DFT results

(2×1) Si(001) with H termination everywhere else, band of the bend of GeH bonded to Ge and two Si (2 modes per cell) at the reacting site after the step NH3(g) → NH2* + H* (at the two atoms of one dimer (bare Ge and bare Ge)), in-plane cell area of 2.4 nm² / r²SCAN+rVV10 (remark: the product may have lower forms) / intensity-weighted mean harmonic frequency: 563 1/cm / harmonic band position after H → D exchange: 402 1/cm
α-cristobalite SiO2(101) surface with 4.9 single silanol groups per nm², band of the skeletal bend at CH bonded to two C (mixed with the C-C stretch of CH bonded to two C; skeletal bend at C bonded to two C and Si; the higher in wavenumber of 2 such; one mode per cell) at the reacting site after the step O-H* + SiPh(OMe)3 → O-SiPh(OMe)2* + MeOH, in-plane cell area of 1.6 nm² / r²SCAN+rVV10 (remark: such values missed their lab check in r2SCAN+rVV10; the product may have lower forms) / harmonic vibrational wavenumber ν̃: 1016 1/cm / harmonic band position after H → D exchange: 974 1/cm